DFT-r2SCAN gives the (100) face of C49-titanium disilicide (d$_{slab}$ = 7.1 Å) (remark: doubtful: it includes the strain energy of another functional's geometry) a γ$_{surf}$ of 2.13 J/m2.
rev-vdW-DF2 gives an O dopant on a N site (O$_{N}$) in NbHfCN in R3m, #160 (25% O-doped) a N(E) within ~0.4 eV of E$_F$ of 0.279 states/eV per atom.
PET-MAD-S 1.6 (machine-learned potential) gives GaCdY$_3$S$_7$ in P6$_3$, #173 a formation energy from the elements of -1.80 eV atom⁻¹.
DFT-PBEsol gives a neutral Ge vacancy (V$_{Ge}$) (site 2 of 7) in ordered Ge$_{0.875}$Si$_{0.125}$ in P3m1, #156 (32-atom supercell) a mean radial shift ⟨Δr⟩ of the defect's first neighbours (negative if inward) of -0.326 Å and a greatest distance moved by any host atom of 0.460 Å.
optB88-vdW gives Hf2TiGeO8 in P2 a volume of 12.8 Å³ per atom.
SCAN predicts that the (001) face of magnesium oxide (MgO) in Fm$\bar{3}$m, #225 (d$_{slab}$ = 6.3 Å) (remark: doubtful: it includes the strain energy of another functional's geometry) has a γ$_{surf}$ of 1.16 J/m2. Experimentally, the (001) surface of MgO (Fm-3m) has a surface energy of 1.2 J/m² (rock-salt, (001) face).
r²SCAN+D4 gives a neutral O interstitial (O$_{i}$) in orthorhombic perovskite sodium magnesium fluoride (40-atom simulation cell, with respect to the elemental phases) an E$_{form}$ of 3.25 eV.
optB88-vdW gives ZrHf$_2$STe$_3$Se$_2$ in Cm, #8 (remark: doubtful: it includes the strain energy of another functional's geometry) a formation energy from the elements of -1.24 eV atom⁻¹.
optB88-vdW predicts that RuMoSr$_2$Ba$_2$O$_8$ in C2, #5 has a calculated energy of the lowest unoccupied state relative to the highest occupied state of 0.196 eV.
DFT (LDA) gives the (001) face of rocksalt lead telluride in Fm$\bar{3}$m, #225 (d$_{slab}$ = 9.6 Å) an ionization energy of 4.75 eV. As measured, PbTe (Fm-3m) has an ionisation energy of 4.9 eV (photoemission threshold).
PET-MAD-S 1.6 (machine-learned potential) gives ordered In$_{0.5}$Ga$_{0.5}$Sb$_{0.5}$As$_{0.5}$ in Pm, #6 a ΔE$_{mix}$ vs. R3m InGaSb$_2$ and R3m InGaAs$_2$ of 25.08 meV atom⁻¹.
DFT-PBE gives a C dopant on a N site (C$_{N}$) (site 4 of 4) in GeSi$_2$N$_4$ in R3m, #160 (1 of 16 replaced) a ΔE$_{sub}$ of 3.49 eV.
DFT-PBEsol gives Ni$_3$Cu$_3$Se$_5$S in P3m1, #156 a N(E) within ~0.4 eV of E$_F$ of 0.546 states/eV per atom and a ΔE$_{mix}$ vs. P3m1 CuNiS$_2$ and P3m1 CuNiSe$_2$ of -0.447 meV atom⁻¹.
DFT-PBEsol gives an Al dopant on a Cd site (Al$_{Cd}$) in sphalerite-type cadmium selenide (1 of 16 replaced) a ΔE$_{sub}$ of 0.28 eV.
DFT-PBEsol predicts that a Sb dopant on a Sn site (Sb$_{Sn}$) in Hf$_2$CSn MAX phase in P6$_3$/mmc, #194 (1 of 8 replaced) has a ΔE$_{sub}$ of 0.15 eV.
revPBE predicts that Ni$_2$Co$_2$FeAl$_3$ in I4mm, #107 (remark: doubtful: it includes the strain energy of another functional's geometry) has a ΔE$_{mix}$ vs. P4/mmm Fe$_2$CoNi and P4/mmm Al$_2$CoNi of -23.22 meV atom⁻¹.
DFT-PBE predicts that Al$_2$CS in P3m1, #156 has an average electronic part of the relative permittivity of 7.113, a long-wavelength refractive index n$_∞$ averaged over polarisation directions of 2.667 and a Δn (n$_e$ − n$_o$) of 0.184.
DFT-PBE gives Hg$_2$NaSI in P4/mmm, #123 a volume of 31.8 Å³ per atom.
DFT-PBE predicts that the (0001) face of corundum-type indium oxide in R$\bar{3}$c, #167 (d$_{slab}$ = 9.7 Å) has an ionization energy of 6.52 eV. Experimentally, In2O3 (Ia-3) has an ionisation energy of 8.15 eV.
DFT-PBE gives the (100) face of InSc$_5$N$_6$ in C2/m, #12 (d$_{slab}$ = 9.6 Å) an electron affinity χ of 2.92 eV.
RPBE predicts that IrVO$_4$ in Cmmm, #65 has a N(E) within ~0.2 eV of E$_F$ of 0.504 states/eV per atom.
PW91 gives VTi$_2$HfO$_8$ in P$\bar{1}$, #2 (remark: doubtful: it includes the strain energy of another functional's geometry) a formation energy from the elements of -3.03 eV atom⁻¹.
HSE06@PBE gives the (0001) face of alpha-quartz silica (d$_{slab}$ = 5.5 Å) an electron affinity χ of 4.21 eV. In experiments on SiO2 (phase not stated), the electron affinity is 0.9 eV.
DFT-PBE gives a neutral Si vacancy (V$_{Si}$) in 3C-silicon carbide (silicon-rich, 32 atoms/cell) (remark: doubtful: it includes the strain energy of another functional's geometry) an E$_{form}$ of 7.69 eV.
GFN1-xTB (tight binding) gives titanium disulfide (TiS$_2$) in P$\bar{3}$m1, #164 (remark: doubtful: it relaxed to a cell whose proportions differ from the given one's by over 8%) a N(E) within ~0.4 eV of E$_F$ of 0.579 states/eV per atom.
DFT-r2SCAN predicts that a P dopant on an O site (P$_{O}$) in pyrite-type HAlO$_2$ (1 of 16 replaced) has a unit-cell edge length a of 4.968 Å, a mean distance between the dopant and the closest atom of 1.770 Å and a change in average atomic volume of 14.02 %.
PET-OMat-S (machine-learned potential) gives the (101) surface of SrCo2P2 in I4/mmm (7.1 Å film) a γ$_{surf}$ of 1.06 J/m2.
DFT-PBEsol predicts that a neutral In antisite on the Sc site (In$_{Sc}$) (site 2 of 2) in ordered Sc$_{0.8}$In$_{0.2}$N in R$\bar{3}$m, #166 (30-atom simulation cell, with respect to the elemental phases) has an E$_{form}$ of 4.78 eV.
DFT-r2SCAN gives the (010) face of WTaGe$_2$Si$_2$ in Amm2, #38 (d$_{slab}$ = 4.6 Å) a N(E) within ~0.2 eV of E$_F$ of 0.728 states/eV per atom.
DFT-PBE gives BaSrHfTiO6 in F-43m a unit-cell edge length a of 8.153 Å.
SevenNet-0 (machine-learned potential) predicts that β-NaFeO2-type lithium thiogallate has a formation energy from the elements of -1.03 eV atom⁻¹.
DFT-PBEsol gives the (11$\bar{2}$0) face of iron platinum (FePt) in R$\bar{3}$m, #166 (d$_{slab}$ = 8.1 Å) a γ$_{surf}$ of 2.34 J/m2.